Simulation summary

Meep, on r2SCAN run on Mg5Ag4Bi (space group P4/mmm) finished: WGP extinction ratio at 193 nm = 3.1 dB, wire grid polarizer transmission (193 nm) = 20 %
Meep, on r2SCAN run on V (vanadium) (space group Im3̄m) finished: WGP extinction ratio at 193 nm = 7.1 dB, wire grid polarizer transmission (193 nm) = 27 %
Meep, on r2SCAN+rVV10 run on In₂Ir₂Ac (space group P4/nmm) finished: WGP extinction ratio at 193 nm = 24.8 dB, wire grid polarizer transmission (193 nm) = 28 %
Meep, on r2SCAN+rVV10 with the gap of HSE06 run on SrBi2O4 (space group C2/m), gap: HSE06, wavelength: 193, period: 100, width: 30, height: 100 finished: WGP extinction ratio at 193 nm = 25.3 dB, wire grid polarizer transmission (193 nm) = 42 %